First-principles data

crystal  space group  method  density [g/cm³]  energy above competing phases [meV/atom]  cohesive energy [eV/atom]  expt.
chalcopyrite silver gallium selenide  I-42d, tetragonal  DFT-r2SCAN  5.60  -39  3.23  density 5.84 g/cm³ (chalcopyrite, X-ray), cohesive energy 3.651 eV per atom (mass spectrometry)